DFT results

| compound | case | theory | result |
|---|---|---|---|
| marcasite-type NiAs2 | (010) surface, 8.6 Å thick | DFT (PBEsol) | work function 4.92 eV |
| antifluorite Mg2Sn | (110) surface, 9.5 Å thick | r2SCAN meta-GGA | E_vac − E_VBM 3.84 eV |